First-principles data

crystal, system, theory, remark, harm. freq. [cm⁻¹]
Si(001)-(2×1):Cl surface (termination intact outside the sites involved), "band of the symmetric As-Cl stretch of Cl bonded to As (one mode per cell) at the reacting site after the step AsCl3(g) → AsCl2* + Cl* (at the two atoms of one dimer (bare Si and bare Si)), 2.4 nm² cell", r2SCAN+rVV10, the product may have lower forms, 398
hydroxylated (101) face of α-cristobalite SiO2 with 4.9 OH nm⁻² present as single silanols, "band of the Mo-O stretch of O bonded to Mo and Si (mixed with the Si-O stretch of O bonded to Mo and Si; one mode per cell) at the reacting site before the step O-MoCl4* + H2O + H2O → O-MoCl3(OH)* + HCl + H2O (earlier: MoCl5 binds at O-H and loses Cl as HCl), 1.6 nm² cell", rev-vdW-DF2, such values missed their lab check in r2SCAN+rVV10, 921